vdW-DF2 predicts that barium aluminum niobate (Ba2AlNbO6) (space group #225) has a formation energy from the elements of -3.3 eV per atom. r2SCAN meta-GGA gives Lu2SnTe (space group I-42d) a formation energy from the elements of -0.6 eV per atom. r2SCAN meta-GGA predicts that Sc3GeN (space group Pm-3m) has a formation energy from the elements of -1.3 eV per atom. r2SCAN meta-GGA gives In8NAs4Sb3 (space group #160) a formation energy from the elements of -0.2 eV per atom. DFT (PBEsol) gives AlScAg2S2Te2 (space group #5) a formation energy from the elements of -0.7 eV per atom. RPA@r2SCAN gives BiTi (space group #194) (starting from the NiAs-type structure) a formation energy from the elements of -0.2 eV per atom. HSE06+D3(BJ) gives CCl2OS (space group #14) a formation energy from the elements of -0.5 eV per atom. PET-OMat-S (machine-learned potential) predicts that Sc5Sb4S (space group #87) has a formation energy from the elements of -1.1 eV per atom. DFT (PBEsol) gives Sn2AuNi3 (space group #194) a formation energy from the elements of -0.2 eV per atom. PET-OMAD-S (machine-learned potential) gives CdZn3Ca3 (space group #44) a formation energy from the elements of -0.2 eV per atom. r2SCAN meta-GGA predicts that Sn2Mg3Se2Te3 (space group #12) (remark: doubtful: it includes the strain energy of another functional's geometry) has a formation energy from the elements of -0.8 eV per atom. MACE-MPA-0 (machine-learned potential) predicts that Al2NiRuCo4 (space group #65) has a formation energy from the elements of -0.2 eV per atom.